Simulation summary

Formula, Space group, Case, experiment, Theory, Remark, Result
PbZn5SeTe5, P3m1, -, -, MACE-MPA-0 (machine-learned potential), -, elastic modulus C11 63.50 GPa; elastic modulus C12 30.62 GPa; elastic modulus C13 23.37 GPa; elastic modulus C33 69.41 GPa; elastic modulus C44 -1.57 GPa
L10 TiGa, -, (001) in-plane biaxial strain of +2.4%, -, PBEsol, -, (001) out-of-plane strain -2.325 %
SnPtSe₄, -, 2D form, -, PBE, -, EA 4.64 eV
BaSrCuO3, Imm2, -, -, r2SCAN, doubtful: it includes the strain energy of another functional's geometry, E_form -2.20 eV atom⁻¹
L10 CoPt, P4/mmm, -, -, SevenNet-l3i5 (machine-learned potential), without LO-TO splitting, maximum zone-center phonon frequency (no LO-TO splitting) 223 cm⁻¹
Fe₂CuAl, Pmmm, -, -, MACE-MPA-0 (machine-learned potential), -, mean atomic volume 12.2 Å³ per atom
galena (lead(II) sulfide), -, -, "a = 5.94 Å (cubic), density 7500 kg/m³ (cubic, 299 K)", PBE, -, cell parameter a 6.007 angstrom; ρ_calc 7.330 g cm⁻³; average nearest-neighbour interatomic distance 3.004 angstrom; min. Pb–1NN distance 3.004 angstrom; maximum first-shell bond length around lead 3.004 angstrom
PtCo₃Ge₂Si₂, Pm, under uniaxial strain of +2% in the [001] direction, -, PBEsol, -, D(E) averaged from about 0.2 eV below to about 0.2 eV above EF 0.369 states/eV per atom; energy relative to the unstrained structure 2.790 meV/atom; applied uniaxial stress (σ > 0 for tension) 3.699 GPa